Relaxed structures from a DFT study of an N vacancy near the interface of amorphous Al2O3 on amorphous Si3N4

They can include metastable forms and reference structures, such as a clean host or a free molecule. Learned potentials proposed many of the starting structures, and made any amorphous part.

A periodic cell (Al52N71O78Si54, charge -1, net moment 2 μB), relaxed in r2SCAN:
255
Lattice="11 0 0 0 11 0 0 0 22.616" pbc="T T T"
Si 0.867 6.203 0.15
Si 5.825 1.134 0.222
N 6.584 2.679 0.201
O 0.106 4.739 0.239
N 4.489 4.848 0.24
N 10.726 1.927 0.407
N 0.117 10.235 0.442
O 10.995 7.521 0.516
Si 5.954 4.188 0.729
Si 10.12 8.893 0.707
N 2.27 3.232 0.786
Al 2 9.906 0.753
Al 8.799 2.372 0.957
O 8.596 0.57 1.088
Si 3.165 1.755 1.077
N 2.18 6.055 1.208
N 1.963 0.624 1.332
Si 3.129 4.629 1.268
Si 3.312 7.338 1.417
N 6.878 9.156 1.386
Si 0.296 0.661 1.509
N 8.724 6.009 1.615
N 6.066 0.601 1.814
N 2.5 8.708 2.03
Si 7.494 10.716 1.986
N 6.369 4.65 2.309
N 9.477 8.995 2.253
N 4.711 7.019 2.388
N 4.032 1.916 2.554
Si 8.073 4.736 2.642
Si 8.714 7.434 2.602
Si 5.89 8.357 2.554
N 8.817 3.179 2.669
N 3.638 4.523 2.967
N 10.911 0.342 3.143
Si 4.895 0.434 3.063
Si 5.071 5.47 3.162
N 4.851 9.6 3.168
N 7.157 7.474 3.362
Si 3.197 9.331 3.47
Si 9.693 10.133 3.577
N 8.096 10.802 3.631
Si 3.349 2.981 3.725
N 2.852 0.006 3.895
N 9.747 7.096 3.882
Si 1.315 0.902 4.049
N 1.631 2.606 3.951
Si 8.853 3.196 4.444
N 8.263 4.978 4.404
N 5.635 0.774 4.551
Si 10.323 5.625 4.556
Si 7.2 6.401 4.722
N 5.636 5.674 4.784
Si 7.242 0.471 4.98
Si 0.756 3.719 5.05
N 2.74 8.842 5.111
N 10.077 9.456 5.128
N 7.721 2.224 5.306
N 4.003 2.817 5.353
Si 9.496 7.84 5.411
N 10.243 2.95 5.526
Si 2.715 10.544 5.595
N 1.156 0.295 5.664
Si 4.908 1.429 5.905
N 7.782 7.445 5.951
N 10.405 6.561 6.077
N 7.243 10.318 6.324
Si 10.875 10.441 6.329
Si 5.195 5.545 6.429
Si 2.981 7.858 6.462
N 3.817 0.325 6.619
N 1.508 3.708 6.61
Si 3.182 3.457 6.733
N 4.66 7.268 6.686
Si 7.21 2.934 6.829
N 9.732 0.549 6.984
Si 7.284 8.661 7.036
N 3.802 4.966 7.086
N 6.07 1.667 7.186
Si 10.044 2.213 7.198
N 1.903 6.728 7.184
N 6.304 4.415 7.258
Si 0.233 6.479 7.508
N 0.477 9.496 7.6
Si 8.377 10.719 7.554
N 8.802 9.041 7.729
N 3.209 9.008 7.814
N 8.63 2.894 7.873
Si 3.546 0.861 8.232
N 3.523 2.552 8.156
Si 0.872 3.936 8.22
Si 4.588 8.03 8.21
Si 2.948 5.858 8.266
N 0.24 2.39 8.538
N 10.686 5.096 8.452
N 6.22 8.456 8.506
Si 10.209 8.886 8.6
Si 1.853 9.678 8.622
N 2.07 0.346 8.83
Si 6.285 1.145 8.836
N 10.829 7.41 8.866
N 7.649 0.096 9.065
Si 6.062 4.1 9.056
N 2.154 4.633 9.126
N 4.793 0.499 9.371
N 3.836 6.921 9.364
N 6.695 2.579 9.594
Si 8.297 3.258 9.557
Si 3.278 3.454 9.629
N 7.525 4.832 9.611
Si 1.201 1.539 9.718
Si 10.565 6.126 9.893
N 4.68 4.346 10.005
N 9.955 9.781 9.985
Si 6.204 8.495 10.25
N 1.638 9.168 10.256
Si 8.421 10.338 10.445
O 9.154 6.566 10.636
N 2.36 2.457 10.655
Al 3.098 8.144 10.689
Si 7.705 5.927 10.801
O 6.258 6.824 10.757
N 4.714 9.144 10.813
N 9.31 3.08 10.93
Si 4.603 10.879 10.946
N 0.299 0.834 11.007
Al 4.599 5.841 11.042
Si 0.333 10.046 10.97
O 0.603 5.928 11.083
N 7.476 9.075 11.194
Si 9.868 1.608 11.629
N 8.694 0.411 11.713
O 3.27 0.109 11.934
O 3.46 6.932 11.933
N 5.694 0.456 12.13
Al 2.66 1.758 12.342
O 7.753 5.378 12.354
O 0.034 9.554 12.437
Al 8.947 3.943 12.634
O 4.963 5.162 12.785
Al 0.811 5.732 12.779
Al 7.362 0.274 12.906
Al 7.295 8.423 12.962
O 3.999 2.766 13.095
O 9.94 2.196 13.271
O 1.92 4.396 13.333
O 10.457 4.645 13.27
Al 4.731 10.24 13.386
Al 5.372 1.766 13.46
O 6.136 7.234 13.504
Al 4.297 7.254 13.485
O 1.471 1.667 13.745
O 1.087 7.124 13.718
Al 9.94 9.697 13.701
Al 6.533 5.451 13.753
O 8.878 8.24 13.793
Al 0.535 3.291 13.891
Al 3.635 4.398 13.907
O 3.905 8.865 13.92
O 6.607 9.817 13.882
O 7.066 1.651 14.053
O 8.753 10.856 14.286
O 4.462 0.581 14.483
O 3.761 6.146 14.754
Al 8.818 1.671 14.865
O 0.275 9.824 14.895
Al 0.868 8.159 15.012
Al 0.997 0.497 15.051
O 7.865 5.941 15.098
O 5.92 4.27 15.17
Al 8.806 7.398 15.392
Al 7.46 10.244 15.546
O 8.747 3.369 15.566
O 3.357 3.657 15.645
O 10.515 1.211 15.745
O 0.515 3.546 15.686
O 10.512 7.373 15.974
O 2.329 0.096 16.122
Al 4.242 0.234 16.195
Al 7.444 4.528 16.155
Al 3.086 6.728 16.233
O 2.178 8.243 16.201
O 8.088 8.746 16.331
O 6.021 10.669 16.445
O 8.177 0.823 16.473
Al 4.915 3.439 16.485
O 1.74 5.653 16.605
Al 10.065 3.554 16.698
Al 1.942 3.898 16.663
O 4.857 1.738 16.899
Al 0.166 6.28 17.194
Al 6.609 1.284 17.283
Al 2.318 9.684 17.264
Al 9.904 0.776 17.371
O 6.81 3.154 17.36
O 9.79 5.173 17.401
O 6.804 5.644 17.571
O 4.146 6.801 17.637
O 3.972 10.07 17.589
O 9.61 2.457 18.017
O 4.54 4.144 18.082
O 9.566 10.15 18.068
Al 5.845 6.944 18.216
Al 8.197 8.934 18.205
O 1.48 3.4 18.304
O 6.351 8.583 18.305
O 0.485 0.768 18.372
O 1.334 9.241 18.613
Al 5.409 10.081 18.621
Al 6.31 4.285 18.723
O 6.688 0.371 18.844
O 0.818 6.424 18.815
O 8.965 7.429 18.809
Al 9.171 5.739 19.332
Al 3.647 6.21 19.277
Al 10.965 10.255 19.285
Al 1.464 1.892 19.406
Al 9.214 3.124 19.568
Al 4.001 3.358 19.632
O 7.905 4.434 19.604
O 3.254 1.777 19.685
O 10.335 4.46 19.802
O 5.352 6.151 19.835
Al 1.09 4.797 19.913
Al 1.267 7.808 19.867
O 2.931 4.781 19.968
O 3.082 7.71 19.99
O 7.988 9.431 20.076
O 5.681 3.403 20.18
O 4.51 10.162 20.158
Al 7.878 0.269 20.294
O 8.096 2.057 20.38
O 10.85 8.76 20.418
O 9.779 0.242 20.453
Al 9.192 8.161 20.59
O 1.399 0.527 20.717
O 1.04 3.133 20.916
Al 3.317 0.345 20.956
O 9.065 6.433 21.061
Al 7.197 3.392 21.206
O 1.139 6.312 21.165
Al 4.092 8.703 21.167
O 5.904 8.09 21.465
Al 10.923 0.513 21.697
O 6.731 0.051 21.794
Al 5.313 6.334 21.82
O 2.861 9.762 21.884
O 6.811 5.247 22.183
Al 7.045 9.233 22.185
O 8.78 3.718 22.255
O 8.855 8.769 22.275
N 4.175 1.203 22.406
Al 8.683 5.47 22.488
O 3.901 7.451 22.486
Si 0.78 3.253 22.565

A periodic cell (Al52N71O78Si54, charge +1), relaxed in r2SCAN:
255
Lattice="11 0 0 0 11 0 0 0 22.616" pbc="T T T"
Si 0.884 6.16 0.141
Si 5.888 1.126 0.232
N 6.667 2.675 0.198
O 0.134 4.698 0.234
N 4.499 4.812 0.222
N 10.654 1.922 0.287
N 0.059 10.206 0.364
O 0.009 7.48 0.514
Si 5.981 4.203 0.717
Si 10.114 8.823 0.682
N 2.284 3.184 0.764
Al 1.928 9.932 0.819
Al 8.731 2.497 0.893
Si 3.177 1.716 1.066
O 8.833 0.549 1.215
N 2.193 6.017 1.204
Si 3.142 4.592 1.254
Si 10.627 0.572 1.398
Si 3.296 7.321 1.433
N 6.899 9.12 1.399
N 1.86 0.665 1.462
N 8.761 6.006 1.641
N 6.233 0.607 1.818
Si 7.587 10.611 2.042
N 2.473 8.686 2.06
N 9.479 8.982 2.247
N 6.396 4.638 2.295
N 4.701 6.991 2.402
N 4.066 1.817 2.545
N 8.869 3.159 2.649
Si 8.723 7.413 2.645
Si 5.898 8.308 2.568
Si 8.107 4.715 2.664
N 3.672 4.457 2.946
Si 5.024 0.389 3.02
N 10.87 0.282 3.059
N 4.85 9.579 3.128
Si 1.535 0.832 3.157
Si 5.092 5.436 3.164
N 7.161 7.435 3.388
Si 3.197 9.281 3.514
Si 9.733 10.085 3.636
Si 3.396 2.927 3.714
N 8.125 10.734 3.683
N 1.697 2.417 3.846
N 2.766 10.913 3.863
N 9.695 7.13 3.977
Si 8.852 3.163 4.447
N 8.254 4.877 4.396
N 5.643 0.694 4.554
Si 10.832 5.967 4.571
Si 7.26 6.315 4.734
N 5.653 5.653 4.783
Si 7.246 0.415 5.021
N 2.661 8.913 5.187
N 10.117 9.483 5.186
N 7.681 2.198 5.292
N 4.049 2.782 5.328
Si 0.882 2.379 5.364
N 10.221 2.728 5.535
Si 9.453 7.878 5.507
Si 2.546 10.682 5.543
N 1.055 0.57 5.79
Si 4.897 1.36 5.89
N 7.778 7.368 5.998
N 10.543 6.761 6.127
N 7.199 10.235 6.347
Si 5.165 5.559 6.407
Si 10.862 10.505 6.391
N 1.545 3.49 6.498
Si 2.973 7.93 6.531
N 3.729 0.333 6.584
Si 3.234 3.425 6.71
N 4.649 7.284 6.71
Si 7.137 2.918 6.793
N 3.741 4.981 7.005
N 9.655 0.501 7.089
Si 7.253 8.573 7.075
N 6.054 1.607 7.173
Si 9.925 2.162 7.255
N 6.23 4.387 7.258
N 1.914 6.782 7.28
Si 0.252 6.541 7.592
N 0.478 9.484 7.629
Si 8.312 10.643 7.585
N 8.787 8.981 7.739
N 8.552 2.924 7.846
N 3.244 9.021 7.91
Si 0.863 3.885 8.101
Si 3.526 0.846 8.218
N 3.586 2.54 8.151
Si 2.954 5.835 8.264
Si 4.593 8 8.266
N 10.714 5.087 8.405
N 0.183 2.379 8.515
N 6.234 8.369 8.566
Si 10.193 8.877 8.628
Si 1.854 9.688 8.659
N 2.045 0.363 8.837
Si 6.248 1.11 8.836
Si 5.998 4.073 9.045
N 2.139 4.569 9.021
N 10.721 7.381 8.976
N 7.593 0.047 9.083
N 4.761 0.449 9.359
N 3.848 6.866 9.404
Si 8.236 3.253 9.517
N 6.651 2.553 9.591
Si 3.258 3.429 9.609
N 7.465 4.821 9.596
Si 1.162 1.547 9.708
Si 10.592 6.022 9.927
N 4.641 4.325 10.027
N 9.938 9.801 9.989
Si 6.223 8.434 10.302
N 1.627 9.17 10.286
Si 8.398 10.326 10.451
N 2.319 2.467 10.641
Al 3.085 8.123 10.698
N 9.317 3.079 10.836
N 4.724 9.099 10.845
Si 7.666 5.758 10.906
O 9.221 6.189 10.889
O 6.301 6.759 10.878
Si 4.591 10.842 10.938
N 0.275 0.845 11.008
O 0.726 5.883 11.043
Si 0.314 10.052 10.981
Al 4.576 5.818 11.068
N 7.498 9.044 11.217
Si 9.834 1.61 11.579
N 8.659 0.436 11.685
O 3.263 0.101 11.937
O 3.436 6.918 11.963
N 5.68 0.449 12.113
Al 2.647 1.759 12.312
Al 9.217 4.018 12.44
O 7.673 5.008 12.45
O 0.005 9.586 12.452
O 4.972 5.162 12.803
Al 0.939 5.807 12.751
Al 7.348 0.312 12.889
Al 7.29 8.469 12.99
O 3.982 2.776 13.065
O 9.824 2.341 13.196
O 1.982 4.451 13.344
O 10.558 4.731 13.261
Al 5.353 1.781 13.415
Al 4.714 10.27 13.388
Al 4.283 7.294 13.498
O 6.141 7.258 13.502
O 1.431 1.711 13.71
O 1.142 7.2 13.695
Al 9.927 9.729 13.724
Al 6.481 5.505 13.82
O 8.872 8.27 13.805
O 7.087 1.798 13.913
Al 0.618 3.37 13.903
Al 3.675 4.409 13.919
O 3.904 8.898 13.944
O 6.602 9.864 13.894
O 8.733 10.913 14.258
O 4.489 0.62 14.486
Al 8.797 1.719 14.834
O 3.814 6.172 14.78
O 0.262 9.864 14.911
Al 0.994 0.536 15.039
Al 0.883 8.202 15.008
O 7.861 5.97 15.083
O 5.955 4.282 15.153
Al 8.815 7.419 15.395
O 8.748 3.43 15.489
O 3.385 3.673 15.637
Al 7.452 10.264 15.551
O 10.5 1.266 15.701
O 0.544 3.58 15.68
O 10.527 7.391 15.951
O 2.335 0.13 16.098
Al 4.248 0.266 16.2
Al 7.465 4.571 16.174
Al 3.099 6.764 16.241
O 2.194 8.278 16.19
O 8.079 8.762 16.319
O 8.156 0.872 16.43
Al 4.942 3.459 16.483
O 6.019 10.687 16.456
Al 10.065 3.576 16.646
O 1.755 5.678 16.59
Al 1.976 3.925 16.666
O 4.872 1.765 16.901
Al 0.173 6.294 17.174
Al 9.908 0.806 17.335
Al 6.609 1.305 17.292
O 6.83 3.185 17.347
Al 2.319 9.718 17.253
O 9.781 5.19 17.358
O 6.8 5.678 17.567
O 3.959 10.129 17.615
O 4.136 6.837 17.66
O 9.61 2.482 17.967
O 9.543 10.177 18.014
O 4.56 4.166 18.073
Al 5.836 6.97 18.229
Al 8.183 8.944 18.188
O 0.494 0.773 18.348
O 1.521 3.401 18.292
O 6.343 8.608 18.306
O 1.316 9.236 18.577
Al 5.402 10.103 18.64
Al 6.317 4.311 18.715
O 0.817 6.428 18.8
O 8.963 7.44 18.785
O 6.691 0.395 18.854
Al 10.938 10.234 19.211
Al 9.185 5.751 19.318
Al 3.636 6.255 19.298
Al 1.509 1.896 19.377
Al 9.235 3.134 19.531
Al 4.017 3.389 19.624
O 7.918 4.444 19.583
O 3.3 1.798 19.692
O 10.35 4.466 19.765
O 5.344 6.176 19.846
Al 1.101 4.798 19.905
Al 1.252 7.812 19.853
O 2.941 4.804 19.961
O 3.059 7.748 20.02
O 8 9.445 20.057
O 5.7 3.427 20.18
O 4.517 10.165 20.192
Al 7.912 0.279 20.272
O 9.812 0.243 20.393
O 8.136 2.071 20.378
O 10.839 8.768 20.39
Al 9.185 8.166 20.562
O 1.476 0.543 20.704
O 1.054 3.124 20.889
Al 3.352 0.358 20.956
O 9.068 6.446 21.039
Al 7.227 3.425 21.169
O 1.133 6.297 21.154
Al 4.061 8.725 21.218
O 5.881 8.106 21.48
Al 10.988 0.505 21.604
O 6.825 0.059 21.833
Al 5.296 6.342 21.817
O 2.862 9.812 21.974
O 8.779 3.804 22.218
O 6.806 5.286 22.186
Al 7.043 9.214 22.191
O 8.836 8.726 22.268
N 4.222 1.164 22.44
Si 0.785 3.217 22.539
Al 8.661 5.539 22.492
O 3.888 7.444 22.504

A periodic cell (Al52N71O78Si54, charge +3), relaxed in r2SCAN:
255
Lattice="11 0 0 0 11 0 0 0 22.616" pbc="T T T"
Si 0.906 6.125 0.114
Si 5.901 1.181 0.193
N 6.702 2.719 0.189
O 0.129 4.683 0.245
N 10.665 1.905 0.274
N 4.558 4.825 0.281
N 0.075 10.178 0.388
O 0.033 7.427 0.512
Si 10.164 8.769 0.721
Al 8.749 2.462 0.809
N 2.294 3.199 0.77
Si 6.054 4.238 0.753
Al 1.945 9.939 0.793
Si 3.18 1.734 1.046
O 8.862 0.505 1.18
N 2.191 5.984 1.206
N 6.904 9.237 1.229
Si 3.175 4.592 1.264
Si 10.65 0.56 1.392
Si 3.248 7.313 1.385
N 1.864 0.675 1.452
N 6.267 0.711 1.803
N 8.778 6.009 1.791
N 2.404 8.659 2.034
Si 7.572 10.67 1.974
N 4.694 7.041 2.317
Si 5.763 8.487 2.294
N 9.605 8.84 2.342
N 6.48 4.638 2.376
N 4.061 1.854 2.531
N 8.888 3.028 2.6
Si 8.201 4.62 2.724
Si 8.559 7.489 2.657
N 4.743 9.707 2.9
Si 5.034 0.462 2.958
N 3.718 4.501 2.974
N 10.87 0.283 3.068
Si 1.544 0.85 3.141
Si 5.139 5.502 3.128
N 6.969 7.832 3.262
Si 3.152 9.311 3.437
Si 9.75 10.056 3.632
N 8.134 10.7 3.635
Si 3.427 2.955 3.712
N 1.725 2.428 3.852
N 2.735 10.918 3.86
N 8.929 7.11 4.302
Si 9.032 2.835 4.382
N 5.637 0.645 4.528
N 8.713 4.556 4.481
N 5.78 5.806 4.742
Si 7.008 6.992 4.685
Si 7.245 0.381 4.969
Si 9.592 5.802 5.062
N 2.734 8.899 5.138
N 10.117 9.468 5.202
N 7.76 2.086 5.269
N 4.097 2.781 5.316
Si 0.994 2.311 5.401
N 10.333 2.599 5.54
Si 2.616 10.652 5.535
N 1.138 0.534 5.833
Si 4.928 1.35 5.877
Si 9.204 8.126 5.882
N 7.485 7.557 6.167
N 10.241 6.718 6.269
Si 5.267 5.582 6.401
N 7.22 10.295 6.366
Si 10.928 10.491 6.39
N 1.601 3.501 6.483
Si 2.988 7.921 6.492
N 3.784 0.313 6.585
Si 3.298 3.439 6.703
N 4.671 7.303 6.735
Si 7.203 2.886 6.761
N 3.814 5.003 6.966
N 9.74 0.483 7.111
N 6.085 1.614 7.153
N 6.296 4.369 7.206
N 1.884 6.747 7.171
Si 7.067 8.752 7.242
Si 10.001 2.137 7.274
Si 0.254 6.512 7.604
N 8.843 8.945 7.618
N 0.485 9.443 7.626
Si 8.38 10.682 7.564
N 8.614 2.916 7.814
N 3.21 9.007 7.878
N 3.623 2.537 8.139
Si 0.916 3.874 8.094
Si 3.556 0.839 8.218
Si 2.97 5.845 8.209
Si 4.545 8.008 8.3
N 10.744 5.057 8.4
N 0.242 2.372 8.503
Si 10.218 8.86 8.648
N 6.152 8.466 8.67
Si 1.856 9.684 8.665
N 2.069 0.354 8.832
Si 6.268 1.097 8.819
Si 6.035 4.059 9.018
N 2.187 4.576 8.984
N 10.733 7.356 8.976
N 7.607 10.993 9.043
N 4.788 0.437 9.364
N 3.802 6.872 9.395
Si 8.278 3.266 9.495
N 6.704 2.541 9.555
Si 3.29 3.43 9.597
N 7.489 4.829 9.565
Si 1.195 1.541 9.717
Si 10.6 5.997 9.939
N 4.679 4.323 9.999
N 9.902 9.776 9.984
N 1.599 9.161 10.28
Si 6.163 8.447 10.402
Si 8.376 10.323 10.466
N 2.333 2.487 10.631
Al 3.042 8.104 10.742
N 9.356 3.106 10.813
Si 7.67 5.754 10.896
O 9.222 6.203 10.869
O 6.29 6.752 10.864
N 4.665 9.098 10.906
N 0.261 0.838 10.976
O 0.743 5.856 11.037
Si 0.294 10.055 10.979
Si 4.565 10.852 10.965
Al 4.58 5.786 11.086
N 7.471 9.06 11.257
N 8.626 0.478 11.642
Si 9.832 1.622 11.562
O 3.221 0.143 11.896
O 3.43 6.879 11.968
N 5.668 0.424 12.139
Al 2.654 1.786 12.318
Al 9.227 4.014 12.445
O 7.681 5.005 12.431
O 10.963 9.596 12.44
O 4.985 5.142 12.8
Al 0.955 5.8 12.753
Al 7.356 0.309 12.893
Al 7.306 8.461 13.034
O 3.995 2.772 13.077
O 9.813 2.337 13.175
O 1.998 4.448 13.347
O 10.571 4.727 13.261
Al 5.354 1.767 13.438
Al 4.764 10.239 13.438
O 6.142 7.248 13.49
Al 4.282 7.281 13.502
O 1.429 1.718 13.702
O 1.152 7.214 13.664
Al 6.491 5.495 13.82
O 8.888 8.256 13.821
Al 9.941 9.711 13.758
O 7.091 1.79 13.916
Al 0.635 3.376 13.914
Al 3.69 4.402 13.936
O 3.897 8.884 13.939
O 6.607 9.852 13.931
O 8.738 10.905 14.236
O 4.503 0.602 14.508
Al 8.805 1.716 14.823
O 3.829 6.158 14.783
O 0.292 9.855 14.91
Al 1.008 0.537 15.036
Al 0.913 8.191 15.002
O 7.869 5.965 15.073
O 5.965 4.279 15.156
Al 8.836 7.401 15.406
O 8.756 3.43 15.473
O 3.396 3.66 15.646
Al 7.461 10.262 15.576
O 10.505 1.253 15.69
O 0.556 3.577 15.688
O 10.552 7.384 15.943
O 2.342 0.139 16.104
Al 4.25 0.274 16.223
Al 7.477 4.574 16.175
O 2.221 8.269 16.184
Al 3.127 6.757 16.251
O 8.103 8.753 16.33
O 8.165 0.866 16.415
Al 4.956 3.462 16.488
O 6.03 10.67 16.507
Al 10.067 3.587 16.634
O 1.78 5.673 16.599
Al 1.989 3.92 16.674
O 4.901 1.768 16.91
Al 0.193 6.285 17.165
Al 2.325 9.711 17.242
Al 9.913 0.808 17.33
Al 6.636 1.321 17.3
O 6.859 3.195 17.359
O 9.785 5.198 17.354
O 6.822 5.692 17.568
O 3.959 10.128 17.622
O 4.169 6.841 17.664
O 9.613 2.485 17.948
O 4.583 4.171 18.077
O 9.511 10.191 18.058
Al 5.862 6.98 18.239
Al 8.195 8.934 18.191
O 0.492 0.776 18.349
O 1.531 3.411 18.307
O 6.381 8.618 18.342
O 1.299 9.229 18.548
Al 5.429 10.124 18.61
Al 6.337 4.33 18.718
O 0.807 6.427 18.797
O 8.972 7.464 18.843
O 6.742 0.406 18.858
Al 10.95 10.237 19.21
Al 3.663 6.257 19.301
Al 1.521 1.892 19.376
Al 9.22 5.768 19.353
Al 9.255 3.156 19.502
Al 4.043 3.391 19.624
O 7.937 4.473 19.6
O 3.315 1.802 19.685
O 10.373 4.465 19.766
Al 1.266 7.814 19.828
Al 1.13 4.784 19.88
O 5.37 6.18 19.858
O 2.97 4.805 19.966
O 3.067 7.761 19.99
O 5.726 3.446 20.191
O 7.97 9.445 20.21
O 4.548 10.181 20.175
Al 7.941 0.327 20.268
O 9.819 0.233 20.402
O 8.191 2.109 20.402
O 10.874 8.781 20.408
Al 9.233 8.165 20.61
O 1.491 0.532 20.698
Al 3.38 0.368 20.937
O 1.077 3.118 20.891
O 1.163 6.271 21.14
O 9.12 6.442 21.083
Al 7.264 3.467 21.159
Al 4.073 8.734 21.188
O 5.859 8.122 21.487
Al 0.006 0.473 21.6
O 6.83 0.154 21.79
Al 5.314 6.366 21.825
Al 7.099 9.276 22.002
O 2.902 9.834 21.971
O 8.797 3.851 22.253
O 6.849 5.368 22.269
O 8.886 8.674 22.33
N 4.232 1.196 22.429
Si 0.796 3.212 22.528
O 3.841 7.434 22.461
Al 8.704 5.577 22.56
